Computed values

r2SCAN predicts that Sr2EuSbO6 [P21/c] has a conduction-band effective mass of 15.00 mₑ.

r2SCAN predicts that O3OsSr [#12] has a conduction-band effective mass of 3.10 mₑ.